| Formula | Symmetry | Theory | Result |
|---|---|---|---|
| Sr2YCu2CrO8 | P4/mmm | r²SCAN+U | distance between the nearest chromium and oxygen atoms 1.75 Å; distance between the nearest copper and oxygen atoms 1.93 Å; distance between the nearest yttrium and oxygen atoms 2.40 Å; distance between the nearest strontium and oxygen atoms 2.73 Å |
| PbCdMn2F8 (lead cadmium manganese fluoride) | Cmmm | r²SCAN+U | distance between the nearest manganese and fluorine atoms 2.08 Å; distance between the nearest cadmium and fluorine atoms 2.22 Å; distance between the nearest lead and fluorine atoms 2.40 Å |
| ScMgPd14 | P4/mmm | DFT (r2SCAN) | distance between the nearest magnesium and palladium atoms 2.77 Å; nearest-neighbour spacing d(Pd–Pd) 2.77 Å; distance between the nearest scandium and palladium atoms 2.77 Å |
| Sc-Ag compound Sc2Ag | Pnma | DFT (r2SCAN) | distance between the nearest scandium and silver atoms 2.73 Å |